1. triclinic K₂Li₈NbVO₁₀ [P1, No. 1]: r2SCAN (remark: doubtful) hole mass (harmonic mean over directions) 2.679 m_e
2. orthorhombic Na₂SiO₃ [Cmc2₁, No. 36], (010) in-plane biaxial strain of +2%, no out-of-plane cell relaxation: PET-OMAD-S (machine-learned potential) energy relative to the unstrained cell 4.562 meV/atom, mean in-plane stress, positive in tension 2.676 GPa